Simulation summary

## Hf3Ti2CN4 (R3m)
PET-OMat-S (machine-learned potential) results
mean atomic volume: 11.1 Å³/atom

## Pt$_{2}$GeSi (P2$_{1}$/m, no. 11), (010) biaxial strain, ε = +1%
DFT-PBE results
a-axis length: 5.791 Å
unit cell dimension b: 3.635 Å
unit-cell parameter c: 6.195 Å
crystal density: 12.50 g/cm3
⟨d$_{NN}$⟩: 2.465 Å
minimum distance from Pt to its nearest neighbors: 2.423 Å

## Pt$_{3}$PdGeSi$_{3}$ (Pm, no. 6), ε_[010] = -1.2%, uniaxial
PET-OMat-S (machine-learned potential) results
mean atomic volume: 15.6 Å³/atom

## HfZr2O6 (P-3m1), at 4 GPa
DFT-PBE results
mean atomic volume: 10.9 Å³/atom